At the MS-B86bl level, a P-on-O substitution (site 2 of 4) in orthorhombic Ga<sub>2</sub>GeO<sub>5</sub> (Pnnm) (1 in every 20 substituted) shows a net spin magnetic moment per cell of 1 μ_B and a largest on-site spin moment of 0.321 μ_B. According to mBEEF, a Si-on-As substitution in tetragonal BaPt<sub>2</sub>As<sub>2</sub> (I4/mmm) (1 in every 10 substituted) has a density of states N(E) averaged over approximately E<sub>F</sub> ± 0.4 eV of 0.431 states/eV per atom. According to DFT (PBEsol), hexagonal BaPt<sub>4</sub>In<sub>6</sub> (P-6m2) has a density of states N(E) averaged over approximately E<sub>F</sub> ± 0.4 eV of 0.359 states/eV per atom. According to DFT (PBEsol), Pt2In3 (P-3m1) has an a-axis length of 4.536 Å and a lattice parameter c of 5.535 Å. As measured, it has a = 4.53, c = 5.51 Å (D5_13). At the r2SCAN meta-GGA level, the (1 0 0) surface plane of tetragonal SrAg<sub>2</sub>Zn<sub>2</sub> (P4/nmm) (6.7 Å thick) shows a mean NN distance of 2.727 Å, an extent of the slab's atomic coordinates along the surface normal of 4.698 Å and a minimum interatomic distance of 2.510 Å. At the MS-B86bl level, the (10-10) surface plane of trigonal PdAuSb<sub>2</sub> (P-3m1) (7.4 Å thick) shows a density of states N(E) averaged over approximately E<sub>F</sub> ± 0.2 eV of 0.512 states/eV per atom. According to r2SCAN meta-GGA, hexagonal CaMg<sub>14</sub>Hf (P-6m2) has a density of states N(E) averaged over approximately E<sub>F</sub> ± 0.4 eV of 0.519 states/eV per atom. At the HLE17 level, InGaTe2 (P3m1) shows a calculated minimum direct band gap of 0.722 eV. According to r2SCAN meta-GGA, an O-on-N substitution in rhombohedral ScZrN<sub>2</sub> (R-3m) (1 in every 14 substituted) has a density of states N(E) averaged over approximately E<sub>F</sub> ± 0.4 eV of 0.239 states/eV per atom. According to r²SCAN+D3(BJ), monoclinic W<sub>2</sub>VSe<sub>6</sub> (Cm) has a density of states N(E) averaged over approximately E<sub>F</sub> ± 0.4 eV of 0.362 states/eV per atom. According to DFT (PBEsol), the (1 0 0) surface plane of tetragonal Cs<sub>2</sub>AsF<sub>5</sub> (I4mm) (9.9 Å thick) has an E<sub>vac</sub> − E<sub>VBM</sub> of 6.19 eV. According to DFT (PBEsol), TiV8Mo3 (P3m1) has a density of states N(E) averaged over approximately E<sub>F</sub> ± 0.4 eV of 0.815 states/eV per atom. At the r2SCAN meta-GGA level, a neutral Ta monovacancy (VTa) (site 5 of 5) in WTa₅CN₅ (Pm) (supercell of 24 atoms) shows an average outward breathing displacement of the defect's nearest neighbours of 0.109 Å and a largest host-atom relaxation distance of 0.158 Å. According to HSE06 hybrid DFT, a Sb-on-Ca substitution in orthorhombic CaV<sub>2</sub>O<sub>5</sub> (Pmmn) (1 in every 4 substituted) (remark: doubtful) has a largest on-site spin moment of 1.233 μ_B. At the r²SCAN+D4 level, orthorhombic Sr<sub>8</sub>Bi<sub>3</sub>SbO<sub>2</sub> (Amm2) (remark: doubtful: it includes the strain energy of another functional's geometry) shows an enthalpy of mixing ΔH<sub>mix</sub> from the I4/mmm end members Sr<sub>4</sub>Bi<sub>2</sub>O and Sr<sub>4</sub>Sb<sub>2</sub>O of -0.984 meV per atom. According to EAM (force field), Ti2Pt (I4/mmm) has a Hill-averaged shear modulus G<sub>H</sub> of 29.07 GPa, a Young's modulus (Voigt–Reuss–Hill average) of 81.83 GPa, a second-order elastic constant C<sub>11</sub> of 154.7 GPa, a second-order elastic constant C<sub>12</sub> of 139.3 GPa, a second-order elastic constant C<sub>13</sub> of 148.9 GPa and a second-order elastic constant C<sub>33</sub> of 158.1 GPa.